Simulation summary

Lu-substituted polar orthorhombic Hf0.5Zr0.5O2 with Lu on 6.25% of cation sites and 1.56% of the O sites vacant to compensate it, uniform cation-plane-crossing switching path through Pbcm (oxygen crosses), (111) film, ε_biax = 0%, one quasirandom Hf15Zr15Lu2O63 cell; HSE06 on r²SCAN+rVV10 geometries (remark: not checked against measurements); polarization switching barrier: 181.0 meV per formula unit
zircon-type HfSiO4, Ti_Hf defect, charge -1, spin 1/2, about D2d symmetry, nucleus: O with 1 Si at 1.61 Å, 1 Hf at 2.08 Å and 1 Ti at 2.27 Å, 2.27 Å from the atom with the most spin, mean of 4 alike; PBEsol on HSE06 geometries; isotropic hyperfine parameter a for ¹⁷O: 1.97 MHz; ¹⁷O dipolar hyperfine coupling T (A∥ = a_iso + 2T): -0.49 MHz; ¹⁷O quadrupole coupling constant: -2.57 MHz; ∫(ρ↑ − ρ↓) dV over the atom's Voronoi cell: -0.002 electrons
GeH4 + PH3 → GeH3PH2 + H2 (gas-phase protonolysis); ωB97X-D3(BJ); 298 K reaction entropy at 1 bar: -4.4 J/(mol K); zero-point energy correction to the reaction enthalpy: -7.8 kJ mol⁻¹
bixbyite In2O3 [Ia-3], Ir on In's site, charge +3, spin 3/2, on the In site with 6 O at a mean 2.18 Å, about S6 symmetry, nucleus: In with 6 O at 2.09 to 2.38 Å, 3.4 Å from the atom with the most spin, mean of 6 alike; HSE06 (remark: the isotropic part lacks core polarization); principal ¹¹⁵In hyperfine coupling constant of smallest magnitude: 2.75 MHz; intermediate-magnitude principal value of the ¹¹⁵In hyperfine tensor: -4.99 MHz; principal ¹¹⁵In hyperfine coupling constant of largest magnitude: -6.43 MHz